In4BrCl3, two-dimensional (2D) nanosheet; BLYP (remark: doubtful); electron affinity: 2.30 eV
Al2SeS, Cd at the Al position (next to 1 Al and 3 S) in a sheet, 4.17% Cd doping; GGA-PBEsol (remark: doubtful); electron affinity: 5.59 eV